Compound & Case & Method & Remark & Isotropic ⁶⁹Ga hyperfine coupling [MHz] & Principal ⁶⁹Ga hyperfine value (smallest in size) [MHz] & Principal ⁶⁹Ga hyperfine value (middle in size) [MHz] & Principal ⁶⁹Ga hyperfine value (largest in size) [MHz] \\
\hline
amorphous Ga-Zn oxide (Ga:Zn = 2:1) & Ga atom (neighbours O at 1.82, 1.84, 1.84 and 1.86 Å; nearest metal Zn at 3.19 Å; 4.67 Å from the defect) at an O vacancy (charge +1; the missing O was bonded to 2 Ga and 1 Zn; nearest metals Ga at 1.9 Å, Zn at 2.0 Å, Ga at 2.2 Å, Ga at 3.2 Å and Ga at 3.5 Å) & r2SCAN meta-GGA & not checked against measurements; a learned potential made the glass; this method's Ga and In couplings were 30 to 70% too small in two measured radicals; the isotropic part lacks core polarization; this form is never the stable one in HSE06 & 39.3 & 37.0 & 37.6 & 43.3 \\